Calculated properties

When a sheet of ScTaS4 [P2/m] (2 layers) is calculated with rev-vdW-DF2, the cleavage energy is 0.37 J/m2.
When a sheet of IrSnSe4 [C2/m] (4 layers) is calculated with rVV10, the cleavage energy is 0.50 J/m2.
We ran rVV10 on a sheet of CoSe2 [P-3m1] (3 layers) and found that its cleavage energy is 0.79 J/m2.
When a sheet of Mg2Al2S3Te2 [P-3m1] (2 layers) is calculated with SCAN+rVV10, the cleavage energy is 0.21 J/m2.
We ran rev-vdW-DF2 on a two-dimensional crystal of SnZrS4 [No. 15] (layer number N = 1) and found that its cleavage energy is 0.29 J/m2.
We ran r2SCAN+D3(BJ) on a two-dimensional crystal of MoTaSe3Te [No. 8] (2-layer stack) and found that its cleavage energy is 0.45 J/m2.
We ran rVV10 on a two-dimensional crystal of Ti2Hf3S10 [No. 12] (2-layer stack) and found that its cleavage energy is 0.42 J/m2.
We ran rVV10 on a sheet of AsSBr [P21/m] (3 layers) and found that its cleavage energy is 0.32 J/m2.
When a sheet of Sn4PtS8Se2 [Cm] (1 layer) is calculated with PET-MAD-S 1.6+D3(BJ) (machine-learned potential), the cleavage energy is 0.31 J/m2.
We ran CHGNet 0.3.0+D3(BJ) (machine-learned potential) on a two-dimensional crystal of CrI3 [No. 148] (layer number N = 1) and found that its cleavage energy is 0.27 J/m2.
When a sheet of GeSeTe [Pmm2] (1 layer) is calculated with rVV10, the cleavage energy is 0.49 J/m2.
When a two-dimensional crystal of Ga6Te5Se [No. 8] (layer number N = 1) is calculated with r2SCAN+D4, the cleavage energy is 0.23 J/m2.
When a two-dimensional crystal of V2MgO2F8 [No. 12] (2-layer stack) is calculated with r2SCAN+D3(BJ), the cleavage energy is 0.17 J/m2.
We ran SevenNet-l3i5+D3(BJ) (machine-learned potential) on a two-dimensional crystal of YbOBr [No. 129] (layer number N = 1) and found that its cleavage energy is 0.34 J/m2.
When a two-dimensional crystal of TiHf2Se6 [No. 162] (layer number N = 1) is calculated with r2SCAN+D3(BJ), the cleavage energy is 0.36 J/m2.
We ran r2SCAN+D3(BJ)-ATM on a two-dimensional crystal of ZrS2I2 [No. 12] (layer number N = 1) and found that its cleavage energy is 0.16 J/m2.
When a two-dimensional crystal of Mo2WTa2S10 [No. 8] (layer number N = 1) is calculated with rVV10, the cleavage energy is 0.49 J/m2.
We ran PET-MAD-S 1.6+D3(BJ) (machine-learned potential) on a sheet of Sn3S4Se2 [C2/m] (1 layer) and found that its cleavage energy is 0.29 J/m2.
When a two-dimensional crystal of Sn2VTi2S10 [No. 12] (layer number N = 1) is calculated with r2SCAN+D3(BJ), the cleavage energy is 0.35 J/m2.
We ran rVV10 on a sheet of MnGeSe4 [P2/m] (1 layer) and found that its cleavage energy is 0.40 J/m2.
We ran HSE06+D3 on a sheet of ScTeI [Pmmn] (3 layers) and found that its cleavage energy is 0.17 J/m2.
We ran r2SCAN+D3(BJ) on a two-dimensional crystal of Ta2PtS6 [No. 12] (2-layer stack) and found that its cleavage energy is 0.47 J/m2.
When a two-dimensional crystal of PtHf2Se4Te2 [No. 8] (layer number N = 1) is calculated with HSE06+D3, the cleavage energy is 0.27 J/m2.
We ran MACE-MPA-0+D3(BJ) (machine-learned potential) on a sheet of YI3 [R-3] (2 layers) and found that its cleavage energy is 0.20 J/m2.